DFT results

| compound | space group | case | theory | remark | result |
|---|---|---|---|---|---|
| TaTi2SnSe8 | P3m1 | neutral Se vacancy (site 2 of 8), 36-atom cell | DFT-r2SCAN | - | density of states within about 0.4 eV of the Fermi level 0.353 states/eV per atom |
| AlGeY | I4/mmm | - | mTASK | - | density of states within about 0.4 eV of the Fermi level 0.320 states/eV per atom |
| MoCr4Ir | F-43m | Co substituting for Ir, 1 in 4 | DFT-r2SCAN | doubtful: the cell isn't fully relaxed | density of states within about 0.4 eV of the Fermi level 0.943 states/eV per atom; spin polarisation near the Fermi level -7.67 %; net spin moment of the cell 1.653 μB; largest spin moment on one atom 1.740 μB |
| Cu2CdSnSe2Te2 | Fmm2 | Ag substituting for Cu, 1 in 8 | rev-vdW-DF2 | - | density of states within about 0.4 eV of the Fermi level 0.164 states/eV per atom |
| Ga₅HfMg₂ | P1̄ | - | DFT-HSE06 | doubtful | density of states within about 0.4 eV of the Fermi level 0.305 states/eV per atom |
| SrScSb | P4/nmm | Mg substituting for Sc, 1 in 8 | DFT-PBEsol | - | density of states within about 0.4 eV of the Fermi level 1.175 states/eV per atom |
| Co₃NbRu₃Ta | P4̄m2 | Ir at the Ru position (next to 4 Co, 4 Nb and 4 Ru), 8.33% Ir | DFT (LDA) | - | density of states within about 0.4 eV of the Fermi level 1.120 states/eV per atom |
| AlMoO₈Sr₄ | Cmmm | neutral interstitial Mo, 28-atom cell | BEEF-vdW | - | density of states within about 0.4 eV of the Fermi level 0.256 states/eV per atom; spin polarisation near the Fermi level 46.14 %; net spin moment of the cell 6.731 μB |